Computed values

Cl-terminated Si(100)-(2×1) (one Cl per dimer atom), surface Si atom (bonded to Cl and 2 Si, and to O of the adsorbate; 1.9 Å below the adsorbate-free surface's top heavy atom) beside reacted acetone (inserted into a surface Si-Si bond), areal coverage of 0.85 per square nanometer by HSE06 ΔSCF on r2SCAN+rVV10 geometries (remark: other products may be lower) → EB(Si 2p3/2) (adsorbate-free surface E_vac = 0, calibrated to one experimental line) 106.57 eV, ΔEB(Si 2p3/2) relative to the substrate line 1.50 eV
OH-terminated α-cristobalite SiO₂(101) bearing 4.9 single Si–OH groups per square nanometer, Si atom (in C2H9N2Si; bonded to N and 2 C, and to O of the surface) of the adsorbed product of the step O-SiMe2(NMe2)* + N2H4 → O-SiMe2(NHNH2)* + HNMe2 (earlier: SiMe2(NMe2)2 binds at O-H and loses NMe2 as HNMe2), areal coverage of 0.61 per square nanometer by HSE06 ΔSCF on r2SCAN+rVV10 geometries (remark: its lab check passed, but had no case like this; the product may have lower forms) → EB(Si 2p3/2) (adsorbate-free surface E_vac = 0, calibrated to one experimental line) 106.98 eV, ΔEB(Si 2p3/2) relative to the substrate line -1.71 eV